DFT results

| Formula | Symmetry | Functional | Result |
|---|---|---|---|
| Ir2FeZr3 | Cmmm, no. 65 | r²SCAN | Drude plasma frequency 4.33 eV; r.m.s. Fermi speed 4.46 ×10⁵ m/s; electrical resistivity times electron MFP 12.7 ×10⁻¹⁶ Ω m²; ħω_p,min 4.30 eV; largest intraband plasma frequency 4.35 eV; resistivity–mean free path product along the best axis 12.2 ×10⁻¹⁶ Ω m² |
| Mn2TaZr | P4/mmm, no. 123 | r²SCAN | elastic shear modulus 80.1 GPa; modulus of elasticity 211 GPa; Poisson ratio 0.32; ρ_calc 10.5 g/cm³; bulk modulus B 190 GPa; A^U 0.80 |